[r2SCAN+rVV10] clean In0.5Ga0.5As(110) surface, etch step *GaBr + HBr(g) → *GaBr-Br + H (on 1 As), where Br is shared with Ga (HBr splitting its H-Br bond; once the site has reacted with 1 HBr), lateral cell size: 1.46 nm² (remark: the alloy is an ordered stand-in; the molecule first splits at other atoms; the saddle covers only a later part of the step): Ga-Br distance at the transition state (a bond that the reaction forms) = 3.06 Å, Br-H distance at the transition state (a bond that the reaction breaks) = 3.18 Å